First-principles data

When an O vacancy (charge +1; the missing O was bonded to 2 In, 1 Ga and 1 Zn; nearest metals Zn at 2.2 Å, In at 2.3 Å, In at 2.3 Å, Ga at 2.5 Å and Zn at 3.3 Å) in non-crystalline InGaZnO₄ is calculated with HSE06 on r2SCAN geometries (remark: not checked against measurements; a learned potential made the glass; the structure isn't a minimum in HSE06; it may ionize in a larger cell; this form is never the stable one in HSE06), the overall ESR hyperfine broadening from In, Ga and H nuclei (standard deviation σ) is 525.4 mT, the second-moment width √M2 of the full In, Ga and H ESR hyperfine envelope omitting the nucleus with the largest share of M2 is 16.0 mT and the participation ratio (PR) of the spin density as a fraction of a roughly 170-atom cell is 0.032.

When an O vacancy (charge +1) in amorphous mixed oxide of indium, gallium and zinc in the atomic proportions 1:2:1 is calculated with LAK on r2SCAN geometries (remark: not checked against measurements; a learned potential made the glass; such forms are almost never the stable ones; some sites may ionize in a larger cell; some sites aren't minima in HSE06), the rms width of the whole ESR spectrum from In, Ga and H hyperfine splittings (mean of 33 sites) is 192.7 mT, the smallest overall electron spin resonance rms line width due to In, Ga and H hyperfine structure among 33 sites is 18.8 mT, the largest overall EPR linewidth (standard deviation) from In, Ga and H hyperfine interactions across 33 sites is 740.3 mT and the 1σ spread over 33 sites in the rms width of the full EPR spectrum due to In, Ga and H hyperfine splittings is 188.3 mT.

When an O vacancy (charge +1; the missing O was bonded to 2 Ga and 1 Zn; nearest metals Ga at 1.7 Å, Ga at 2.9 Å, Zn at 3.0 Å, Ga at 3.0 Å and Ga at 3.7 Å) in gallium zinc oxide (amorphous, 1 Ga per 1 Zn) is calculated with r2SCAN (remark: not checked against measurements; a learned potential made the glass; this form is never the stable one in HSE06), the overall ESR hyperfine broadening from In, Ga and H nuclei (standard deviation σ) is 139.7 mT, the second-moment width √M2 of the full In, Ga and H ESR hyperfine envelope omitting the nucleus with the largest share of M2 is 3.9 mT and the participation ratio (PR) of the spin density as a fraction of a roughly 160-atom cell is 0.019.

When an O vacancy holding two H (charge +1; as one H on metal and a hydroxyl; the missing O was bonded to 3 Ga; nearest metals Ga at 1.9 Å, Ga at 1.9 Å, Ga at 2.5 Å, Ga at 3.3 Å and Ga at 3.5 Å) in non-crystalline Ga₂O₃ is calculated with HSE06 on r2SCAN geometries (remark: not checked against measurements; a learned potential made the glass; this form is never the stable one in HSE06), the overall ESR hyperfine broadening from In, Ga and H nuclei (standard deviation σ) is 159.5 mT, the second-moment width √M2 of the full In, Ga and H ESR hyperfine envelope omitting the nucleus with the largest share of M2 is 8.0 mT and the participation ratio (PR) of the spin density as a fraction of a roughly 180-atom cell is 0.021.

We ran r2SCAN on interstitial H (charge 0; as H on metal; nearest metals Zn at 1.7 Å, In at 2.3 Å, In at 2.5 Å, In at 3.1 Å and Zn at 3.2 Å) in amorphous In-Ga-Zn oxide (In:Ga:Zn = 5:1:6) (remark: not checked against measurements; a learned potential made the glass; the structure isn't a minimum in HSE06; this form is never the stable one in HSE06) and found that its overall ESR hyperfine broadening from In, Ga and H nuclei (standard deviation σ) is 23.8 mT, its second-moment width √M2 of the full In, Ga and H ESR hyperfine envelope omitting the nucleus with the largest share of M2 is 16.2 mT and its participation ratio (PR) of the spin density as a fraction of a roughly 160-atom cell is 0.057.

We ran r2SCAN on an O vacancy (charge +1; the missing O was bonded to 1 In and 2 Zn; nearest metals Zn at 1.9 Å, In at 2.0 Å, Zn at 2.4 Å, Zn at 2.8 Å and In at 3.4 Å) in amorphous mixed oxide of indium, gallium and zinc in the atomic proportions 1:1:2 (remark: not checked against measurements; a learned potential made the glass; this form is never the stable one in HSE06) and found that its overall ESR hyperfine broadening from In, Ga and H nuclei (standard deviation σ) is 271.5 mT, its second-moment width √M2 of the full In, Ga and H ESR hyperfine envelope omitting the nucleus with the largest share of M2 is 19.0 mT and its participation ratio (PR) of the spin density as a fraction of a roughly 160-atom cell is 0.063.

We ran r2SCAN on interstitial H (charge 0; as H on metal; nearest metals Zn at 1.7 Å, Zn at 2.0 Å, In at 3.1 Å, Ga at 3.1 Å and Zn at 3.3 Å) in amorphous mixed oxide of indium, gallium and zinc in the atomic proportions 2:1:2 (remark: not checked against measurements; a learned potential made the glass; the structure isn't a minimum in HSE06; this form is never the stable one in HSE06) and found that its overall ESR hyperfine broadening from In, Ga and H nuclei (standard deviation σ) is 15.4 mT, its second-moment width √M2 of the full In, Ga and H ESR hyperfine envelope omitting the nucleus with the largest share of M2 is 7.9 mT and its participation ratio (PR) of the spin density as a fraction of a roughly 160-atom cell is 0.041.

When interstitial H (charge 0; as H on metal; nearest metals Zn at 1.7 Å, Zn at 2.0 Å, Zn at 2.2 Å, Zn at 2.7 Å and Zn at 2.8 Å) in amorphous In-Zn oxide (In:Zn = 1:3) is calculated with r2SCAN (remark: not checked against measurements; a learned potential made the glass; the structure isn't a minimum in HSE06; this form is never the stable one in HSE06), the overall ESR hyperfine broadening from In, Ga and H nuclei (standard deviation σ) is 15.1 mT, the second-moment width √M2 of the full In, Ga and H ESR hyperfine envelope omitting the nucleus with the largest share of M2 is 4.5 mT and the participation ratio (PR) of the spin density as a fraction of a roughly 150-atom cell is 0.048.

When an O vacancy (charge +1; the missing O was bonded to 1 Ga and 2 Zn; nearest metals Zn at 1.6 Å, Ga at 1.8 Å, Zn at 2.4 Å, Ga at 3.2 Å and Zn at 3.4 Å) in gallium zinc oxide (amorphous, 1 Ga per 2 Zn) is calculated with LAK on r2SCAN geometries (remark: not checked against measurements; a learned potential made the glass; this form is never the stable one in HSE06), the overall ESR hyperfine broadening from In, Ga and H nuclei (standard deviation σ) is 55.1 mT, the second-moment width √M2 of the full In, Ga and H ESR hyperfine envelope omitting the nucleus with the largest share of M2 is 1.1 mT and the participation ratio (PR) of the spin density as a fraction of a roughly 160-atom cell is 0.051.

When interstitial H (charge 0; as H on metal; nearest metals Zn at 1.7 Å, Zn at 2.8 Å, Ga at 3.2 Å, Ga at 3.3 Å and Ga at 3.4 Å) in amorphous Ga-Zn oxide (Ga:Zn = 2:1) is calculated with LAK on r2SCAN geometries (remark: not checked against measurements; a learned potential made the glass; this form is never the stable one in HSE06), the overall ESR hyperfine broadening from In, Ga and H nuclei (standard deviation σ) is 17.0 mT, the second-moment width √M2 of the full In, Ga and H ESR hyperfine envelope omitting the nucleus with the largest share of M2 is 0.7 mT and the participation ratio (PR) of the spin density as a fraction of a roughly 170-atom cell is 0.026.

We ran r2SCAN on an O vacancy (charge +1; the missing O was bonded to 2 Ga and 2 Zn; nearest metals Ga at 1.8 Å, Zn at 2.2 Å, Zn at 2.4 Å, Ga at 3.0 Å and Zn at 3.1 Å) in amorphous In-Ga-Zn oxide (In:Ga:Zn = 1:3:6) (remark: not checked against measurements; a learned potential made the glass; it may ionize in a larger cell; this form is never the stable one in HSE06) and found that its overall ESR hyperfine broadening from In, Ga and H nuclei (standard deviation σ) is 71.5 mT, its second-moment width √M2 of the full In, Ga and H ESR hyperfine envelope omitting the nucleus with the largest share of M2 is 18.3 mT and its participation ratio (PR) of the spin density as a fraction of a roughly 150-atom cell is 0.045.

We ran HSE06 on r2SCAN geometries on an O vacancy holding one H (charge 0; as H on metal; the missing O was bonded to 3 Ga; nearest metals Ga at 1.7 Å, Ga at 2.2 Å, Ga at 2.3 Å, Zn at 3.2 Å and Ga at 3.5 Å) in gallium zinc oxide (amorphous, 5 Ga per 1 Zn) (remark: not checked against measurements; a learned potential made the glass; this form is never the stable one in HSE06) and found that its overall ESR hyperfine broadening from In, Ga and H nuclei (standard deviation σ) is 117.2 mT, its second-moment width √M2 of the full In, Ga and H ESR hyperfine envelope omitting the nucleus with the largest share of M2 is 33.7 mT and its participation ratio (PR) of the spin density as a fraction of a roughly 170-atom cell is 0.034.

We ran LAK on r2SCAN geometries on an O vacancy (charge +1; the missing O was bonded to 4 In; nearest metals In at 1.9 Å, In at 2.0 Å, In at 2.5 Å, Zn at 2.9 Å and In at 3.0 Å) in indium zinc oxide (amorphous, 1 In per 2 Zn) (remark: not checked against measurements; a learned potential made the glass; it may ionize in a larger cell; this form is never the stable one in HSE06) and found that its overall ESR hyperfine broadening from In, Ga and H nuclei (standard deviation σ) is 281.4 mT, its second-moment width √M2 of the full In, Ga and H ESR hyperfine envelope omitting the nucleus with the largest share of M2 is 67.6 mT and its participation ratio (PR) of the spin density as a fraction of a roughly 160-atom cell is 0.060.

When an O vacancy (charge +1; the missing O was bonded to 1 In and 3 Zn; nearest metals Zn at 1.7 Å, Zn at 1.9 Å, In at 2.1 Å, Zn at 2.5 Å and Ga at 3.6 Å) in amorphous In-Ga-Zn oxide (In:Ga:Zn = 1:1:4) is calculated with HSE06 on r2SCAN geometries (remark: not checked against measurements; a learned potential made the glass; it may ionize in a larger cell; this form is never the stable one in HSE06), the overall ESR hyperfine broadening from In, Ga and H nuclei (standard deviation σ) is 44.1 mT, the second-moment width √M2 of the full In, Ga and H ESR hyperfine envelope omitting the nucleus with the largest share of M2 is 3.9 mT and the participation ratio (PR) of the spin density as a fraction of a roughly 160-atom cell is 0.075.

When interstitial H (charge 0; as H on metal; nearest metals Zn at 1.7 Å, In at 2.1 Å, In at 3.0 Å, In at 3.1 Å and In at 3.2 Å) in indium zinc oxide (amorphous, 5 In per 1 Zn) is calculated with r2SCAN (remark: not checked against measurements; a learned potential made the glass; the structure isn't a minimum in HSE06; this form is never the stable one in HSE06), the overall ESR hyperfine broadening from In, Ga and H nuclei (standard deviation σ) is 23.6 mT, the second-moment width √M2 of the full In, Ga and H ESR hyperfine envelope omitting the nucleus with the largest share of M2 is 12.7 mT and the participation ratio (PR) of the spin density as a fraction of a roughly 170-atom cell is 0.031.

When an O vacancy (charge +1; the missing O was bonded to 2 Ga and 1 Zn; nearest metals Zn at 1.8 Å, Ga at 1.8 Å, Ga at 2.3 Å, Zn at 3.5 Å and In at 3.6 Å) in amorphous mixed oxide of indium, gallium and zinc in the atomic proportions 1:4:1 is calculated with HSE06 on r2SCAN geometries (remark: not checked against measurements; a learned potential made the glass; this form is never the stable one in HSE06), the overall ESR hyperfine broadening from In, Ga and H nuclei (standard deviation σ) is 73.3 mT, the second-moment width √M2 of the full In, Ga and H ESR hyperfine envelope omitting the nucleus with the largest share of M2 is 5.8 mT and the participation ratio (PR) of the spin density as a fraction of a roughly 170-atom cell is 0.032.

When an O vacancy (charge +1; the missing O was bonded to 3 Ga; nearest metals Ga at 1.6 Å, Ga at 1.8 Å, Ga at 2.1 Å, Ga at 3.2 Å and Ga at 3.9 Å) in amorphous In-Ga oxide (In:Ga = 1:5) is calculated with r2SCAN (remark: not checked against measurements; a learned potential made the glass; this form is never the stable one in HSE06), the overall ESR hyperfine broadening from In, Ga and H nuclei (standard deviation σ) is 67.5 mT, the second-moment width √M2 of the full In, Ga and H ESR hyperfine envelope omitting the nucleus with the largest share of M2 is 26.1 mT and the participation ratio (PR) of the spin density as a fraction of a roughly 180-atom cell is 0.041.